DFT results

Within r2SCAN-D4//ωB97X-D3(BJ), the reactant complex of the gas-phase protolysis InF3 + HCOOH → In(HCOO)F2 + HF (singlet) (remark: not checked against measurements) is found to have a 298 K enthalpy referenced to the isolated reactants of -148.0 kJ mol⁻¹.